DFT results

1. Gd$_{3}$O$_{6}$Y in R$\bar{3}$, no. 148, temp. 300 K: r2SCAN cubic forces at classical thermal displacements percent of harmonic 14, four phonon percent of heat carrying phonons scattering 3, tunnelling percent of conductivity 4
2. Au$_{2}$S$_{4}$Sr in I4$_{1}$/a, no. 88: r2SCAN vibrational free energy (50 K) 36 meV/atom, vibrational free energy (100 K) 32 meV/atom, vibrational free energy (200 K) 14 meV/atom, vibrational free energy (298 K) -15 meV/atom, vibrational free energy (600 K) -144 meV/atom, vibrational free energy (1000 K) -375 meV/atom
3. AuDyGe in P6$_{3}$mc, no. 186: r2SCAN with spin–orbit coupling (remark: The undoped crystal's own electrons and holes change the coefficient by 10 μV/K or more up to 10²⁰ per cm³ at 300 K, up to 10²⁰ at 600 K and up to 10²⁰ at 900 K, and the second set's often at heavier doping and lower temperature too. Those values, of which some even have their sign reversed, hang on the overlap, and on giving electrons and holes the same relaxation time. r2SCAN can close a real gap. In the DFT code and without spin-orbit coupling, HSE06 gives these bands no gap) undoped Seebeck coefficient with scattering by density of states (300 K) 99 μV/K, undoped Seebeck coefficient with scattering by density of states (600 K) 57 μV/K, undoped Seebeck coefficient with scattering by density of states (900 K) 42 μV/K
4. ordered Hg$_{0.5}$Cd$_{0.5}$Te in P3m1, no. 156: r2SCAN with spin–orbit coupling (remark: The undoped crystal's own electrons and holes change the coefficient by 10 μV/K or more up to 10¹⁹ per cm³ at 300 K, up to 10¹⁹ at 600 K and up to 10²⁰ at 900 K, and the second set's often at heavier doping and lower temperature too. Those values, of which some even have their sign reversed, hang on the gap, and on giving electrons and holes the same relaxation time. r2SCAN usually makes a gap too narrow. HSE06 gives these bands a gap of 0.34 eV) undoped Seebeck coefficient with scattering by density of states (300 K) -71 μV/K, undoped Seebeck coefficient with scattering by density of states (600 K) -45 μV/K, undoped Seebeck coefficient with scattering by density of states (900 K) -39 μV/K
5. Be(H2PO2)2 in P41212: r2SCAN and r2SCAN+rVV10 largest Pockels coefficient 0.04 pm/V, largest n3r 0.14 pm/V, largest n3r over the permittivity along the field 0.04 pm/V
6. AgPS$_{4}$Zn in I$\bar{4}$, no. 82, hole transport: HSE06 with spin–orbit coupling Seebeck coefficient at 600 K (doping 1e+18 per cm³) 708 μV/K, Seebeck coefficient at 600 K (doping 1e+19 per cm³) 510 μV/K, Seebeck coefficient at 600 K (doping 1e+20 per cm³) 318 μV/K, Seebeck coefficient at 600 K (doping 1e+21 per cm³) 156 μV/K
7. O$_{10}$Sn$_{3}$Ti$_{2}$ in Cmm2, no. 35: r2SCAN energy of formation -2.4 eV/atom
8. erbium oxysulphide in P$\bar{3}$m1, no. 164, temp. 600 K: r2SCAN lattice thermal conductivity within one 100 nm grain (a) 6.0 W/(m K), lattice thermal conductivity within one 100 nm grain (b) 6.0 W/(m K), lattice thermal conductivity within one 100 nm grain (c) 3.0 W/(m K)
9. NiGeSe3 in C2/m: r2SCAN+rVV10 and r2SCAN strongest infrared line 262 cm-1, strongest infrared line's intensity 182 km/mol, total infrared intensity 392 km/mol, highest polar longitudinal frequency 316 cm-1
10. Ca4TiN4 in P-1: r2SCAN vibrational free energy (50 K) 60 meV/atom, vibrational free energy (100 K) 59 meV/atom, vibrational free energy (200 K) 50 meV/atom, vibrational free energy (298 K) 33 meV/atom, vibrational free energy (600 K) -56 meV/atom, vibrational free energy (1000 K) -230 meV/atom
11. ClLuO$_{3}$Se in Pnma, no. 62, temp. 600 K: r2SCAN median free path (heat carriers) 8.7 nm, median speed (heat carriers) 2.2 km/s, median lifetime (heat carriers) 3.2 ps
12. Ca2Sn in Pnma: r2SCAN mean phonon frequency (Ca) 147 cm-1, mean phonon frequency (Sn) 93 cm-1
13. potassium strontium fluorocarbonate in P$\bar{6}$m2, no. 187: r2SCAN highest mode slope 5.3 cm-1/GPa, highest mode Gruneisen parameter 0.18, least Gruneisen parameter of modes from 50 cm-1 -0.9, bulk modulus 50 GPa
14. CFN$_{2}$Y in P2$_{1}$/m, no. 11, hole transport: HSE06 with spin–orbit coupling Seebeck coefficient at 900 K (doping 1e+18 per cm³) 734 μV/K, Seebeck coefficient at 900 K (doping 1e+19 per cm³) 536 μV/K, Seebeck coefficient at 900 K (doping 1e+20 per cm³) 341 μV/K, Seebeck coefficient at 900 K (doping 1e+21 per cm³) 171 μV/K
15. P$_{2}$PtS$_{6}$ in C2, no. 5: r2SCAN refractive indices for light polarised (at θ = 1° from z and φ = 0° from x) 2.285, refractive indices for light polarised (at θ = 89° from z and φ = 180° from x) 3.158, refractive indices for light polarised (along b) 3.173
16. F$_{2}$Mn$_{2}$OSe$_{2}$Sr$_{2}$ in I4/mmm, no. 139: r2SCAN and HSE06 strongest infrared line 433 cm-1, strongest infrared line's intensity 1560 km/mol, total infrared intensity 3963 km/mol, highest polar longitudinal frequency 500 cm-1
17. CaAl2O4 in P63: r2SCAN percent change of axes for 1 percent of volume (a) 0.23, percent change of axes for 1 percent of volume (c) 0.54
18. MgMn2(BO3)2 in R-3, at 300 K: r2SCAN+U lattice thermal conductivity 4.6 W/(m K), isotopically pure lattice thermal conductivity 4.7 W/(m K), lattice thermal conductivity in 100 nm grains 3.5 W/(m K), lattice thermal diffusivity 1.6 mm²/s, isochoric heat capacity 2.79 MJ/(m³ K), heat capacity weighted anharmonic linewidth percent of frequency 2.8
19. KNaLaTaO5 in P4/nmm: r2SCAN rms displacement at 298 K (K, c) 0.207 Å, rms displacement at 298 K (K, perpendicular to c) 0.133 Å, rms displacement at 298 K (Na, c) 0.093 Å, rms displacement at 298 K (Na, perpendicular to c) 0.098 Å, rms displacement at 298 K (La, c) 0.085 Å, rms displacement at 298 K (La, perpendicular to c) 0.069 Å
20. holmium dititanate pyrochlore: r2SCAN rms displacement along one axis at 298 K (Ho) 0.114 Å, rms displacement along one axis at 298 K (Ti) 0.098 Å, rms displacement along one axis at 298 K (O) 0.077 Å
21. K3SmGa3B12S12I in P6322: r2SCAN (remark: without LO-TO splitting) top optical phonon 1008 cm-1
22. hcp lutecium: r2SCAN highest mode slope 3.8 cm-1/GPa, highest mode Gruneisen parameter 1.70, least Gruneisen parameter of modes from 50 cm-1 0.7, bulk modulus 49 GPa; vs expt.: bulk modulus 47.4 GPa (298 K)
23. cubic perovskite CsCdF3 in Pm-3m, at 300 K: r2SCAN lattice thermal conductivity 2.0 W/(m K), isotopically pure lattice thermal conductivity 2.1 W/(m K), lattice thermal conductivity in 100 nm grains 1.8 W/(m K), lattice thermal diffusivity 0.96 mm²/s, isochoric heat capacity 2.14 MJ/(m³ K), heat capacity weighted anharmonic linewidth percent of frequency 5.8
24. chalcopyrite zinc tin diarsenide: r2SCAN+rVV10 isochoric specific heat at 298 K 0.282 J/(g K)